With finite-field PBEsol, we obtain for those unreacted O-H bonds that were held in place (5 per cell) around the step O-H* + GaMe3 → O-GaMe2* + CH4 on low-cristobalite SiO2(101) (single-silanol coverage: 4.9 nm⁻²) (in-plane cell area of 1.6 nm²) (remark: not checked against measurements; each bond is taken as a local mode) a sum of the infrared intensities of their stretching vibrations before the step, for light polarized along the surface normal of 35 km/mol.